DFT results

We ran DFT-r2SCAN on Na2Li in #140 and found that its formation energy is 0.05 eV per atom.